| Formula | Space group | Method | V/N [A^3/atom] |
|---|---|---|---|
| ZnMg<sub>3</sub>O<sub>4</sub> | R-3m | SevenNet-0+D3(BJ) (machine-learned potential) | 9 |